DFT results

1. NbWCaKO6 (No. 216): RPBE (remark: doubtful: it includes the strain energy of another functional's geometry) ΔE$_f$ -2.26 eV atom⁻¹
2. Li$_2$PbMgAsPO$_8$ (P3): GGA-PBEsol theoretical density 5.062 g cm⁻³, nearest-neighbor distance averaged over all atoms 1.781 angstrom, unit-cell parameter a 5.079 angstrom, c-axis lattice parameter 7.038 angstrom, mean Pb-site bond distance (CN = 12) 2.852 angstrom